hexagonal lanthana, La-site Zn, charge 0, spin 1/2, about Cs symmetry, nucleus: La with 7 O at 2.34 to 2.79 Å, 2.75 Å from the atom with the most spin, mean of 2 alike / HSE06 (remark: a lower, rearranged state exists; the isotropic part lacks core polarization) / A_iso(¹³⁹La) -14.6 MHz / anisotropic ¹³⁹La hyperfine coupling constant b (A∥ = a + 2b) -1.08 MHz